Calculated properties

| formula | system | method | remark | log10 K_assoc at T = 25 °C |
|---|---|---|---|---|
| reaction of [Pt(H₂O)₄]²⁺ with NO₃⁻ in water to give [Pt(NO₃)(H₂O)₃]⁺ and H₂O | ligand, in any protonation state: nitrate | ωB97M-V/C-PCM//B3LYP-D4 with no outer waters | the same calculation in ωB97M-V/SMD missed its lab check | 9.6 |